Computed values

formula	symmetry	system	theory	result
Ca3Ir2Zn9	Immm, no. 71	193Ir Mössbauer spectroscopy	r2SCAN	isomer shift against Ir metal (Ir) -0.18 mm/s
Rh3IrPt2	P4/mmm	193Ir Mössbauer spectrum	r2SCAN	isomer shift against Ir metal (Ir) 0.57 mm/s
AgIrF5	C2/c, no. 15	193Ir Mössbauer spectroscopy	r2SCAN	isomer shift against Ir metal (Ir) -1.92 mm/s
NiRhIr	Imm2	193Ir Mössbauer spectrum	r2SCAN	isomer shift against Ir metal (Ir) 0.75 mm/s
BaFe2IrO6(O2)	C2/m	193Ir Mössbauer spectrum	r2SCAN	isomer shift against Ir metal (Ir) 0.56 mm/s
IrPd4Pt15	P4/mmm	193Ir Mössbauer spectrum	r2SCAN	isomer shift against Ir metal (Ir) -0.69 mm/s
Mo2Ni6Ir	Fmmm, no. 69	193Ir Mössbauer spectroscopy	r2SCAN	isomer shift against Ir metal (Ir) 1.32 mm/s
KIrZnH6	P312, no. 149	193Ir Mössbauer spectroscopy	r2SCAN	isomer shift against Ir metal (Ir) 0.17 mm/s
Ni2IrGe	P4/mmm, no. 123	193Ir Mössbauer spectroscopy	r2SCAN	isomer shift against Ir metal (Ir) -0.08 mm/s
La4Ir2F	Fd-3m, no. 227	193Ir Mössbauer spectroscopy	r2SCAN	isomer shift against Ir metal (Ir) 3.49 mm/s
Y2ScIrGa3Ge2	Amm2	193Ir Mössbauer spectrum	r2SCAN	isomer shift against Ir metal (Ir) 0.42 mm/s
Zr3Rh2IrGa3	P-62m, no. 189	193Ir Mössbauer spectroscopy	r2SCAN	isomer shift against Ir metal (Ir) 0.69 mm/s
IrIBr6	C2/m, no. 12	193Ir Mössbauer spectroscopy	r2SCAN+rVV10	isomer shift against Ir metal (Ir) -1.17 mm/s
MgPdIr2O6	Cmmm, no. 65	193Ir Mössbauer spectroscopy	r2SCAN	isomer shift against Ir metal (Ir) -0.87 mm/s
RuIrGaSi	F-43m, no. 216	193Ir Mössbauer spectroscopy	r2SCAN	isomer shift against Ir metal (Ir) -0.82 mm/s; quadrupole splitting (Ir) 0.00 mm/s
Ni3IrCu2	Fddd	193Ir Mössbauer spectrum	r2SCAN	isomer shift against Ir metal (Ir) 0.88 mm/s
Rb3NaIr2O9	P63/mmc, no. 194	193Ir Mössbauer spectroscopy	r2SCAN	isomer shift against Ir metal (Ir) 1.69 mm/s
CrRuIrAl	F-43m	193Ir Mössbauer spectrum	r2SCAN	isomer shift against Ir metal (Ir) 0.36 mm/s
IrPdAl2	P4/mmm, no. 123	193Ir Mössbauer spectroscopy	r2SCAN	isomer shift against Ir metal (Ir) -0.16 mm/s
Zr4Ir	I4/m, no. 87	193Ir Mössbauer spectroscopy	r2SCAN	isomer shift against Ir metal (Ir) 1.85 mm/s
Fe3Ir	Pmmn, no. 59	193Ir Mössbauer spectroscopy	r2SCAN	isomer shift against Ir metal (Ir) 1.26 mm/s
Ti3Mo2Ir	Cmmm, no. 65	193Ir Mössbauer spectroscopy	r2SCAN	isomer shift against Ir metal (Ir) 1.45 mm/s
CuIrS4	P21/c, no. 14	193Ir Mössbauer spectroscopy	r2SCAN	isomer shift against Ir metal (Ir) -0.87 mm/s
VRuRhIr	Pmmm, no. 47	193Ir Mössbauer spectroscopy	r2SCAN	isomer shift against Ir metal (Ir) 1.31 mm/s